transition-state theory on optB88-vdW//r2SCAN+rVV10 (no better than guessing on published processes) predicts that the initial uptake of tricarbonyl(trimethylenemethane)ruthenium after the inhibitor acetylacetone (enol) (100 Pa; a layer with a one-molecule gap in each cell wherever it stays) on amorphous Si3N4 with 4.3 NH2 and 4.3 NH per nm² versus amorphous SiO2 with 4.1 OH per nm² (precursor at 10 Pa) (remark: r2SCAN+rVV10 missed its lab check on sticking probabilities; first steps on ideal surfaces, not a film's selectivity; one patch of a glass that a learned potential made; the reference surface relaxed to a lower form; the slab has a lower form; this approach missed its lab check on selectivity) has a log10 of the uptake rate on Si3N4 over that on SiO2 (150 °C) of -12.0.